Calculated properties

1. a-HfO₂ with an OH site density of 6.7 sites/nm², reaction [C4H4N]* + Hf(NMe2)4 → NMe2* + [C4H4N]Hf(NMe2)3 (Hf(NMe2)4 = tetrakis(dimethylamido)hafnium) at a full inhibitor layer of pyrrole (bound by pyrrole + OH* → C4H4N* + H2O; 3.3 per nm²), less one molecule per cell,, 1.19 nm² cell: rev-vdW-DF2//r2SCAN+rVV10 (remark: not checked against measurements; one patch of a glass that a learned potential made) reaction energy (from the separated reactants to the adsorbed products) -0.51 eV, reaction energy (from the separated reactants to the separated products) -0.04 eV
2. non-crystalline SiO₂ of normal mass density from a bond-switching simulation, reaction Si-O + H2O → Si-OH + H-O of one molecule with one Si-O bond, at one 1.61 Å bond picked as typical, with the attacked Si bonded to 4 O, and the leaving O to 2 Si at an angle of 166° to the bond: PBE0-D3(BJ) on r2SCAN+rVV10 geometries (remark: the same calculation in r2SCAN+rVV10 missed its lab check on reaction energies; the glass is a bond-switching model; other bonds change too; the attacked bond doesn't fully break) reaction energy (from the free gas and the empty glass, negative if favourable) 0.48 eV
3. NH₃* + F* → NH₂* + HF* on Mo(111): r2SCAN+rVV10//rev-vdW-DF2 (remark: not checked against measurements) reaction energy (each species adsorbed separately) 0.79 eV
4. amorphous Si3N4 with 4.3 NH2 and 4.3 NH per nm², carrying the product of N-H* + Ru(EtCp)(dmpd) → N-Ru(EtCp)* + Hdmpd, reaction Ru(EtCp)* + H2 → RuH(EtCp)* + H* (with that H on an atom that held the fragment), 1.16 nm² cell: optB88-vdW//r2SCAN+rVV10 (remark: not checked against measurements; its edge-sharing tetrahedra may be unusually reactive; one patch of a glass that a learned potential made; the precursor's own reaction is doubtful; the reference surface relaxed to a lower form; the slab has a lower form) reaction energy (from the separated reactants to the adsorbed products) -0.18 eV
5. surface decomposition of SiH₂N(CH₃)₂* to SiHN(CH₃)₂* + H* on the Si termination of TaSi₂(10-12): r2SCAN+rVV10//rev-vdW-DF2 (remark: not checked against measurements) reaction energy (each species adsorbed separately) -0.08 eV
6. the reaction cyclo[CH(SiI3)CHCHCHCH]* → (Cp)* + SiI3* on Si-terminated TiSi(210) (axes b < c < a): RPBE//rev-vdW-DF2 (remark: not checked against measurements; an adsorbate has partly split) reaction energy (each species adsorbed separately) -1.04 eV
7. MoO(OH)* dissociation to MoO* + OH* on β-Mo₂N(001) (Mo/N termination): rev-vdW-DF2 (remark: this method puts whole depositions too far uphill) reaction energy (each species adsorbed separately) 1.34 eV
8. Rh(CH₂CHCH₂)(CO)₂* + O* → Rh(CH₂CHCH)(CO)₂* + OH* on Rh(111): optB88-vdW//rev-vdW-DF2 (remark: this method puts whole depositions too far uphill) reaction energy (each species adsorbed separately) 0.23 eV
9. the reaction SiCl2CH3* → CH3* + SiCl2* on Si-terminated C54-TiSi2(111): RPBE//rev-vdW-DF2 (remark: not checked against measurements) reaction energy (each species adsorbed separately) 0.32 eV
10. CH₃N(C)CH₂(ads) → CH₃NC(ads) + CH₂(ads) on Cu(111): rev-vdW-DF2 (remark: not checked against measurements) reaction energy (each species adsorbed separately) 0.03 eV
11. amorphous MoO3 with 4.1 OH per nm² (a model of molybdenum's native oxide), reaction HfCp2Me2 → HfC12H16* (in which its Hf-C bond parts; HfCp2Me2 = bis(cyclopentadienyl)dimethylhafnium), 1.46 nm² cell: r2SCAN+rVV10 (remark: not checked against measurements; one patch of a glass that a learned potential made) reaction energy (from the separated reactants to the adsorbed products) -3.52 eV
12. the reaction CH2CHCCH2* → CH2CHCCH* + H* on Ir(211): optB88-vdW//rev-vdW-DF2 (remark: not checked against measurements) reaction energy (each species adsorbed separately) -0.32 eV